First-principles data

We ran r²SCAN+rVV10 on C20H12MnN2O4 in C2/c and found that its largest phonon frequency in the Brillouin zone is 3202 1/cm, its phonon band centre is 1052 1/cm, its Debye temperature θD from the average phonon frequency is 2018 K, its largest phonon band gap is 1514 1/cm, its zero-point vibrational energy (ZPVE) is 195.6 meV per atom and its cV(298 K) is 0.932 J/(g K).